Relaxed structures from a DFT study of Sn on C's site at the 90° Shockley partial in C (Fd-3m)

They can include metastable forms and reference structures, such as a clean host or a free molecule. Learned potentials proposed many of the starting structures, and made any amorphous part.

The defect in the dipole's cell (C575Sn, charge -1, net moment 1 μB), relaxed in r2SCAN:
576
Lattice="12.3639 -12.4029 0.0097 13.8274 12.4029 -0.0127 0 0 10.0687" pbc="T T T"
C 12.941 -10.571 0.013
C 14.347 -10.038 0.017
C 14.282 -8.493 0.012
C 11.368 -7.99 0.01
C 15.704 -7.961 0.009
C 11.343 -6.434 0.008
C 15.688 -6.436 0.007
C 12.799 -5.924 0.008
C 12.816 -4.379 0.008
C 17.141 -4.413 0.007
C 14.279 -3.875 0.006
C 18.589 -3.929 0.018
C 9.897 -3.834 0.004
C 18.619 -2.403 0.026
C 9.96 -2.284 0.007
C 14.343 -2.334 0.004
C 2.364 -1.815 0.015
C 11.473 -1.788 0.006
C 2.203 -0.248 0.032
C 11.629 -0.243 0.016
C 0.717 0.261 0.014
C 4.986 0.319 0.046
C 13.11 0.259 0.002
C 13.251 1.805 0.004
C 4.84 1.893 0.007
C 9.002 1.929 0.018
C 19.14 2.205 0.014
C 14.734 2.312 -0.001
C 10.434 2.376 0.006
C 19.243 3.827 0.019
C 10.489 3.901 0.005
C 14.813 3.858 0.001
C 11.935 4.394 0.003
C 16.296 4.366 0.001
C 7.639 5.946 -0.002
C 11.957 5.925 0.002
C 16.318 5.923 0.001
C 9.081 6.435 0.011
C 13.403 6.438 0
C 17.786 6.449 0.002
C 9.075 7.943 0.024
C 13.386 7.978 -0.002
C 17.768 8.014 -0.003
C 10.502 8.458 -0.003
C 14.824 8.503 -0.002
C 14.762 10.049 -0.003
C 20.067 -1.941 0.112
C 8.779 0.447 0.173
C 20.375 -0.459 0.401
C 7.279 0.459 0.842
C 21.914 -0.447 1.08
C 6.952 1.945 1.139
C 7.662 -3.805 1.234
C 7.676 -2.23 1.203
C 9.263 -1.737 1.249
C 18.034 -0.369 1.233
C 15.278 0.236 1.241
C 24.75 0.23 1.246
C 8.332 2.475 1.248
C 5.485 4.459 1.231
C 10.775 -10.601 1.268
C 12.191 -10.057 1.273
C 12.112 -8.507 1.27
C 16.429 -8.47 1.261
C 9.163 -7.96 1.27
C 13.547 -7.983 1.27
C 9.156 -6.408 1.265
C 13.525 -6.441 1.268
C 17.842 -6.44 1.255
C 19.285 -5.957 1.265
C 6.17 -5.914 1.27
C 10.614 -5.902 1.268
C 14.968 -5.928 1.266
C 19.288 -4.458 1.277
C 10.624 -4.353 1.267
C 14.984 -4.396 1.265
C 6.167 -4.335 1.26
C 20.72 -3.969 1.313
C 12.102 -3.855 1.267
C 16.432 -3.902 1.264
C 16.483 -2.372 1.261
C 3.133 -2.32 1.275
C 12.168 -2.312 1.268
C 17.922 -1.903 1.268
C 22.117 -1.945 1.26
C 4.592 -1.758 1.283
C 13.652 -1.81 1.263
C 13.79 -0.265 1.256
C 4.441 -0.198 1.343
C 9.52 -0.188 1.311
C 2.899 0.292 1.304
C 10.974 0.284 1.283
C 19.557 1.576 1.341
C 11.104 1.832 1.269
C 15.431 1.782 1.255
C 2.723 1.855 1.269
Sn 21.411 2.147 1.255
C 12.566 2.329 1.265
C 16.941 2.276 1.257
C 4.108 2.404 1.259
C 17.018 3.837 1.26
C 12.638 3.871 1.262
C 8.35 3.96 1.258
C 21.49 4.105 1.26
C 18.512 4.349 1.274
C 9.788 4.425 1.262
C 14.102 4.379 1.261
C 9.801 5.935 1.267
C 14.127 5.923 1.26
C 18.527 5.934 1.264
C 11.239 6.438 1.262
C 15.587 6.442 1.259
C 11.226 7.962 1.261
C 15.568 7.994 1.258
C 12.653 8.486 1.257
C 17.022 8.53 1.258
C 12.598 10.022 1.251
C 14.009 10.561 1.254
C 13.863 12.131 1.253
C 20.715 -2.472 1.35
C 19.439 0.095 1.456
C 7.376 -0.157 2.317
C 6.211 2.471 2.435
C 12.943 -10.571 2.534
C 14.349 -10.036 2.534
C 9.916 -8.519 2.535
C 14.282 -8.494 2.529
C 11.367 -7.991 2.529
C 15.704 -7.968 2.525
C 11.343 -6.436 2.527
C 15.687 -6.443 2.524
C 8.395 -5.901 2.527
C 12.799 -5.925 2.527
C 17.122 -5.941 2.518
C 12.816 -4.38 2.525
C 17.131 -4.432 2.523
C 8.398 -4.327 2.514
C 18.57 -3.967 2.528
C 14.278 -3.876 2.524
C 5.431 -3.809 2.525
C 9.892 -3.828 2.527
C 18.581 -2.485 2.538
C 22.828 -2.411 2.528
C 9.943 -2.274 2.531
C 14.342 -2.336 2.522
C 5.392 -2.216 2.516
C 2.356 -1.817 2.529
C 11.467 -1.784 2.532
C 15.8 -1.842 2.519
C 7.023 -1.694 2.451
C 15.92 -0.294 2.508
C 24.068 -0.319 2.496
C 2.196 -0.247 2.538
C 11.622 -0.243 2.546
C 17.365 0.171 2.485
C 22.572 0.164 2.513
C 0.721 0.261 2.523
C 13.113 0.26 2.531
C 13.254 1.805 2.524
C 4.816 1.943 2.526
C 8.971 1.879 2.517
C 14.737 2.311 2.521
C 10.42 2.354 2.524
C 19.239 3.822 2.545
C 10.481 3.891 2.521
C 14.815 3.858 2.52
C 6.206 3.966 2.472
C 11.932 4.388 2.521
C 16.298 4.366 2.52
C 20.746 4.431 2.54
C 7.635 4.454 2.509
C 11.955 5.921 2.52
C 16.32 5.927 2.518
C 7.64 5.953 2.52
C 9.083 6.436 2.53
C 13.401 6.436 2.518
C 17.793 6.455 2.521
C 9.078 7.94 2.545
C 13.385 7.976 2.516
C 17.778 8.03 2.516
C 10.501 8.464 2.524
C 14.822 8.502 2.515
C 14.758 10.047 2.513
C 11.862 10.532 2.511
C 6.903 -6.416 2.553
C 19.965 -1.952 2.647
C 8.827 0.319 2.553
C 17.591 1.738 2.568
C 19.123 2.211 2.602
C 23.87 2.312 2.557
C 5.036 0.446 2.698
C 22.536 1.667 2.744
C 19.621 -0.473 2.943
C 6.526 0.455 3.376
C 18.124 -0.457 3.618
C 6.855 1.934 3.67
C 10.805 -10.585 3.805
C 12.209 -10.053 3.805
C 12.118 -8.504 3.791
C 16.428 -8.464 3.788
C 9.165 -8.003 3.791
C 13.55 -7.981 3.788
C 9.138 -6.434 3.784
C 13.526 -6.441 3.786
C 17.844 -6.44 3.775
C 19.285 -5.951 3.788
C 6.17 -5.909 3.796
C 10.607 -5.918 3.785
C 14.968 -5.929 3.784
C 10.62 -4.362 3.784
C 14.984 -4.399 3.783
C 19.289 -4.45 3.797
C 6.166 -4.335 3.787
C 20.722 -3.962 3.819
C 12.101 -3.86 3.784
C 16.43 -3.907 3.782
C 7.657 -3.805 3.772
C 16.477 -2.384 3.781
C 3.123 -2.329 3.782
C 12.169 -2.316 3.785
C 7.668 -2.225 3.753
C 17.91 -1.939 3.771
C 22.089 -1.91 3.786
C 4.56 -1.759 3.779
C 13.654 -1.811 3.782
C 9.224 -1.737 3.81
C 13.792 -0.265 3.785
C 21.954 -0.35 3.757
C 4.293 -0.19 3.84
C 15.27 0.237 3.774
C 24.761 0.24 3.763
C 2.849 0.287 3.807
C 10.925 0.29 3.818
C 11.095 1.832 3.788
C 15.42 1.786 3.789
C 2.719 1.859 3.787
C 12.564 2.328 3.782
C 16.917 2.284 3.794
C 4.109 2.419 3.786
C 8.296 2.394 3.758
C 17.014 3.842 3.784
C 8.332 3.923 3.767
C 12.637 3.87 3.78
C 21.534 3.86 3.787
C 9.778 4.407 3.778
C 14.102 4.378 3.778
C 18.515 4.352 3.792
C 5.488 4.455 3.752
C 9.795 5.925 3.784
C 14.127 5.922 3.777
C 18.528 5.935 3.784
C 11.237 6.431 3.778
C 15.586 6.44 3.777
C 11.226 7.955 3.777
C 15.566 7.991 3.774
C 12.652 8.486 3.775
C 17.018 8.525 3.774
C 12.598 10.026 3.771
C 14.012 10.563 3.772
C 13.873 12.132 3.766
C 20.71 -2.46 3.853
C 9.373 -0.193 3.858
C 20.117 1.708 3.865
C 21.62 2.277 3.852
C 20.49 0.167 3.98
C 6.433 -0.175 4.831
C 14.286 -8.492 5.048
C 11.369 -7.991 5.048
C 15.707 -7.96 5.044
C 6.918 -6.452 5.048
C 11.341 -6.438 5.045
C 15.69 -6.435 5.042
C 8.393 -5.92 5.039
C 12.799 -5.924 5.044
C 17.13 -5.93 5.036
C 12.815 -4.38 5.043
C 17.143 -4.412 5.042
C 8.4 -4.344 5.029
C 14.28 -3.875 5.041
C 5.401 -3.838 5.041
C 9.895 -3.84 5.04
C 22.826 -2.431 5.036
C 5.344 -2.286 5.03
C 9.958 -2.287 5.043
C 14.345 -2.333 5.04
C 11.472 -1.79 5.042
C 15.815 -1.838 5.033
C 6.799 -1.72 4.963
C 15.98 -0.297 5.004
C 24.094 -0.292 5.018
C 17.534 0.189 4.965
C 22.64 0.181 4.994
C 13.108 0.259 5.039
C 17.679 1.735 5.014
C 13.249 1.805 5.043
C 4.842 1.893 5.041
C 14.731 2.312 5.04
C 23.826 2.33 5.049
C 10.433 2.377 5.041
C 6.214 2.451 4.967
C 19.266 3.814 5.047
C 10.488 3.901 5.039
C 14.814 3.858 5.039
C 6.202 3.956 5.001
C 7.635 4.444 5.023
C 11.935 4.394 5.037
C 16.298 4.366 5.04
C 20.756 4.357 5.04
C 7.639 5.946 5.032
C 11.957 5.924 5.037
C 16.318 5.923 5.038
C 9.081 6.434 5.045
C 13.402 6.438 5.035
C 17.788 6.446 5.039
C 13.386 7.978 5.034
C 17.769 8.013 5.034
C 10.503 8.456 5.033
C 14.824 8.504 5.033
C 14.761 10.05 5.033
C 11.857 10.537 5.025
C 12.949 -10.568 5.057
C 14.354 -10.036 5.056
C 9.918 -8.521 5.051
C 18.59 -3.928 5.053
C 18.623 -2.4 5.062
C 20.068 -1.94 5.15
C 2.364 -1.814 5.051
C 2.205 -0.247 5.069
C 11.627 -0.244 5.052
C 0.721 0.262 5.053
C 4.987 0.319 5.08
C 22.367 1.764 5.082
C 9.002 1.93 5.052
C 19.249 2.226 5.069
C 9.075 7.942 5.058
C 8.779 0.447 5.208
C 20.396 -0.461 5.442
C 7.278 0.459 5.876
C 21.897 -0.457 6.126
C 7.675 -2.231 6.238
C 6.952 1.945 6.173
C 10.765 -10.587 6.304
C 12.193 -10.052 6.307
C 12.116 -8.504 6.305
C 16.431 -8.469 6.296
C 9.151 -8.023 6.304
C 13.551 -7.98 6.304
C 9.129 -6.446 6.3
C 13.527 -6.439 6.302
C 17.843 -6.44 6.289
C 19.285 -5.957 6.3
C 6.179 -5.932 6.304
C 10.603 -5.924 6.302
C 14.971 -5.925 6.3
C 19.289 -4.459 6.311
C 10.616 -4.364 6.301
C 14.988 -4.392 6.3
C 6.17 -4.341 6.294
C 20.719 -3.972 6.347
C 12.099 -3.861 6.302
C 16.439 -3.895 6.299
C 7.661 -3.809 6.268
C 16.495 -2.359 6.296
C 3.133 -2.32 6.309
C 12.166 -2.315 6.302
C 22.115 -1.953 6.294
C 17.946 -1.884 6.303
C 4.592 -1.756 6.317
C 13.653 -1.811 6.297
C 9.261 -1.738 6.284
C 13.791 -0.266 6.291
C 18.086 -0.323 6.266
C 9.519 -0.189 6.345
C 15.284 0.237 6.275
C 24.749 0.241 6.282
C 2.903 0.293 6.338
C 10.973 0.283 6.318
C 11.102 1.832 6.304
C 15.44 1.781 6.289
C 2.73 1.856 6.303
C 21.542 2.221 6.303
C 12.563 2.329 6.3
C 16.968 2.275 6.29
C 4.112 2.405 6.294
C 8.332 2.475 6.283
C 17.03 3.834 6.294
C 21.494 3.824 6.296
C 12.637 3.871 6.297
C 8.35 3.96 6.292
C 18.527 4.339 6.308
C 9.788 4.425 6.297
C 14.102 4.38 6.295
C 5.486 4.459 6.265
C 9.801 5.934 6.302
C 14.126 5.924 6.294
C 18.534 5.925 6.298
C 11.239 6.437 6.296
C 15.586 6.442 6.294
C 11.226 7.96 6.295
C 15.568 7.994 6.292
C 12.651 8.488 6.291
C 17.022 8.529 6.292
C 12.593 10.028 6.285
C 14.006 10.564 6.288
C 13.864 12.135 6.288
C 20.714 -2.478 6.384
C 4.442 -0.197 6.377
C 19.893 1.694 6.368
C 19.541 0.153 6.499
C 7.376 -0.157 7.351
C 8.396 -4.334 7.545
C 5.392 -2.215 7.547
C 7.023 -1.694 7.484
C 15.933 -0.29 7.536
C 24.046 -0.299 7.512
C 17.39 0.183 7.507
C 22.489 0.187 7.465
C 22.335 1.761 7.5
C 14.737 2.31 7.549
C 23.817 2.32 7.535
C 6.212 2.471 7.47
C 6.207 3.966 7.507
C 7.636 4.454 7.543
C 16.321 5.926 7.55
C 13.384 7.976 7.549
C 17.779 8.029 7.548
C 14.822 8.502 7.548
C 14.758 10.047 7.546
C 11.853 10.539 7.54
C 12.952 -10.568 7.559
C 14.355 -10.034 7.564
C 9.914 -8.526 7.558
C 14.286 -8.493 7.562
C 11.367 -7.994 7.56
C 15.706 -7.967 7.559
C 6.918 -6.453 7.56
C 11.34 -6.44 7.56
C 15.688 -6.442 7.558
C 8.391 -5.917 7.554
C 12.799 -5.925 7.56
C 17.124 -5.939 7.552
C 12.816 -4.381 7.559
C 17.134 -4.429 7.557
C 18.572 -3.965 7.561
C 14.28 -3.875 7.557
C 5.432 -3.808 7.555
C 9.889 -3.833 7.559
C 18.587 -2.481 7.571
C 22.826 -2.416 7.557
C 9.942 -2.277 7.564
C 14.345 -2.335 7.554
C 2.356 -1.817 7.562
C 11.465 -1.786 7.565
C 15.807 -1.838 7.55
C 2.199 -0.247 7.571
C 11.621 -0.243 7.58
C 0.726 0.262 7.553
C 8.826 0.319 7.587
C 13.112 0.26 7.563
C 17.642 1.734 7.568
C 13.253 1.805 7.555
C 4.817 1.943 7.56
C 8.97 1.879 7.551
C 19.242 2.232 7.614
C 10.419 2.354 7.559
C 19.262 3.814 7.587
C 10.48 3.891 7.556
C 14.816 3.858 7.551
C 11.931 4.388 7.555
C 16.301 4.366 7.551
C 20.756 4.354 7.559
C 11.954 5.921 7.554
C 7.64 5.952 7.554
C 9.083 6.434 7.565
C 13.401 6.436 7.551
C 17.795 6.452 7.552
C 9.078 7.938 7.579
C 10.501 8.461 7.557
C 19.969 -1.951 7.68
C 5.036 0.447 7.732
C 19.639 -0.465 7.975
C 6.526 0.455 8.411
C 18.127 -0.453 8.646
C 6.855 1.934 8.705
C 10.805 -10.587 8.796
C 12.209 -10.054 8.806
C 12.117 -8.505 8.818
C 16.428 -8.464 8.823
C 9.165 -8.003 8.816
C 13.55 -7.981 8.82
C 9.139 -6.434 8.813
C 13.526 -6.441 8.819
C 17.844 -6.44 8.809
C 19.285 -5.951 8.822
C 6.17 -5.909 8.808
C 10.607 -5.918 8.816
C 14.969 -5.929 8.817
C 19.288 -4.45 8.83
C 10.62 -4.362 8.816
C 14.984 -4.399 8.816
C 6.166 -4.335 8.806
C 12.101 -3.86 8.817
C 16.43 -3.906 8.814
C 7.657 -3.805 8.801
C 16.479 -2.383 8.813
C 3.123 -2.329 8.814
C 12.169 -2.315 8.818
C 7.668 -2.225 8.785
C 17.913 -1.936 8.801
C 22.087 -1.913 8.804
C 4.561 -1.759 8.812
C 13.655 -1.811 8.813
C 9.224 -1.737 8.843
C 21.947 -0.356 8.752
C 13.793 -0.265 8.815
C 15.272 0.237 8.799
C 24.76 0.237 8.779
C 2.849 0.287 8.84
C 11.095 1.832 8.822
C 15.423 1.786 8.805
C 2.719 1.859 8.82
C 12.564 2.328 8.814
C 16.922 2.283 8.799
C 21.621 2.276 8.761
C 4.109 2.419 8.821
C 8.296 2.394 8.793
C 17.015 3.842 8.811
C 8.332 3.923 8.802
C 12.637 3.87 8.813
C 21.535 3.861 8.809
C 9.778 4.407 8.813
C 14.103 4.378 8.811
C 18.515 4.353 8.824
C 5.488 4.455 8.786
C 9.795 5.925 8.818
C 14.127 5.922 8.81
C 18.528 5.935 8.813
C 11.237 6.43 8.812
C 15.586 6.439 8.809
C 11.226 7.955 8.81
C 15.566 7.991 8.807
C 12.653 8.485 8.805
C 17.018 8.525 8.806
C 12.598 10.024 8.8
C 14.012 10.562 8.802
C 13.873 12.131 8.789
C 20.722 -3.964 8.853
C 20.71 -2.462 8.884
C 4.293 -0.19 8.874
C 9.373 -0.193 8.891
C 10.925 0.291 8.851
C 20.114 1.711 8.88
C 20.49 0.167 9.017
C 22.558 1.656 9.843
C 6.433 -0.176 9.865
C 6.799 -1.721 9.996
C 15.971 -0.3 10.033
C 24.113 -0.321 10.032
C 22.685 0.139 9.952
C 17.508 0.178 9.993
C 17.632 1.734 10.018
C 23.878 2.315 10.026
C 6.213 2.451 10.002
C 6.202 3.956 10.035
C 9.918 -8.518 10.073
C 6.903 -6.414 10.054
C 8.397 -5.904 10.066
C 17.129 -5.931 10.07
C 8.402 -4.337 10.059
C 5.4 -3.839 10.07
C 22.827 -2.428 10.066
C 5.344 -2.287 10.062
C 15.81 -1.842 10.065
C 7.634 4.444 10.058
C 20.745 4.437 10.058
C 11.867 10.525 10.054
